Formula, Symmetry, Theory, Calculated Eg [eV]
monoclinic LiGdAg3Ir3(SO4)8, C2, HSE06, 3.57
tetragonal GaAlAs2, P41212, HSE06, 1.66
AgNb3S6, P63/mcm, r2SCAN, 0.00
tetragonal ScAlP2, I-42d, HSE06+D3, 2.00
monoclinic HfNTe, C2/c, HSEsol, 0.63
cubic PtSbAs, P213, HSE06, 0.40
monoclinic KY2InSe4, P2/m, HSE06, 1.43
tetragonal Tc3Si, P42/n, r2SCAN, 0.00
hexagonal KXe34F, P-6m2, HSE06, 1.66
monoclinic Ni6Ir15Pt4Ga2, C2/m, r2SCAN, 0.00
cubic MgRuAl2, Fm-3m, HSE06, 0.00
monoclinic BiCuO2, P2/c, r2SCAN+U+rVV10, 1.30